Calculated properties

1. orthorhombic ytterbium bromide YbBr₂ [Pbcn]: GGA-PBEsol PBEsol Eg of the non-f bands at the Hubbard-I valence 4.3 eV